DFT-PBEsol run on FeZnO2 (iron zinc oxide) (C2/m), lattice parameters set to FeNiO2 values (remark: doubtful) finished: electronic density of states near the Fermi level (within about 0.4 eV) = 0.557 states/eV per atom
optB86b-vdW run on V8N5 (vanadium nitride) (Cmmm), lattice parameters set to Nb8N5 values finished: electronic density of states near the Fermi level (within about 0.4 eV) = 0.948 states/eV per atom
DFT-r2SCAN run on hexagonal Laves phase Ru2Sc finished: electronic density of states near the Fermi level (within about 0.4 eV) = 0.965 states/eV per atom
DFT-PBE run on ordered Ta0.5Nb0.5Co2 (P-6m2), ferromagnetic finished: electronic density of states near the Fermi level (within about 0.4 eV) = 1.476 states/eV per atom, electron spin polarization in an energy window around E_F = -8.77 %, maximum atom-resolved spin moment = 0.770 μB
PW91 run on Ba4Bi3 (I-43d), +1.5% biaxial strain in the (111) plane (remark: doubtful) finished: electronic density of states near the Fermi level (within about 0.4 eV) = 0.613 states/eV per atom
DFT-PBEsol run on Sc4Mn7Al (P-3m1), -3% uniaxial strain along [11-20] finished: electronic density of states near the Fermi level (within about 0.4 eV) = 1.095 states/eV per atom, energy difference ΔE with respect to the unstrained lattice = 5.972 meV atom⁻¹, uniaxial tensile stress (negative in compression) = -4.644 GPa
DFT-PBEsol run on MnFeAs (manganese iron arsenide) (P4/nmm) finished: electronic density of states near the Fermi level (within about 0.4 eV) = 0.780 states/eV per atom, maximum atom-resolved spin moment = 3.132 μB [measured: ordered moment = 3.6 μB (for Mn, neutron diffraction)]
DFT-PBE run on Ti7HfSi7Ge (Pm) finished: electronic density of states near the Fermi level (within about 0.4 eV) = 0.408 states/eV per atom
r²SCAN+D3(BJ) run on ordered TiS0.25Se1.75 (P3m1) finished: electronic density of states near the Fermi level (within about 0.4 eV) = 0.436 states/eV per atom
DFT-PBEsol run on TiMo3Ge8 (titanium molybdenum germanide) (Pm), ε_[100] = -3%, uniaxial finished: electronic density of states near the Fermi level (within about 0.4 eV) = 0.375 states/eV per atom, energy difference ΔE with respect to the unstrained lattice = 10.48 meV atom⁻¹, uniaxial tensile stress (negative in compression) = -7.232 GPa
DFT-PBEsol run on TiCoSi (Pnma) finished: electronic density of states near the Fermi level (within about 0.4 eV) = 0.737 states/eV per atom
AM05 run on Nb8C3N5 (Amm2) finished: electronic density of states near the Fermi level (within about 0.4 eV) = 0.423 states/eV per atom
DFT-PBEsol run on In4Al2Sb2PN3 (Pm), on the lattice of Ga4Al2Sb2PN3 finished: electronic density of states near the Fermi level (within about 0.4 eV) = 0.283 states/eV per atom
GFN1-xTB (tight binding) run on MoTiSSe3 (P3m1) (remark: doubtful: it relaxed to a cell whose proportions differ from the given one's by over 8%) finished: electronic density of states near the Fermi level (within about 0.4 eV) = 0.483 states/eV per atom
DFT-PBEsol run on Fe9PtSn2 (Cmmm), +1.2% uniaxial strain along [100] finished: electronic density of states near the Fermi level (within about 0.4 eV) = 0.893 states/eV per atom, electron spin polarization in an energy window around E_F = -35.11 %, maximum atom-resolved spin moment = 2.362 μB, energy difference ΔE with respect to the unstrained lattice = 0.923 meV atom⁻¹, uniaxial tensile stress (negative in compression) = 1.660 GPa
DFT-PBEsol run on HfZr2CN2 (C2/m), +0.5% biaxial strain in the (001) plane finished: electronic density of states near the Fermi level (within about 0.4 eV) = 0.274 states/eV per atom, energy difference ΔE with respect to the unstrained lattice = 0.917 meV atom⁻¹, ⟨σ_∥⟩ (tension positive) = 2.575 GPa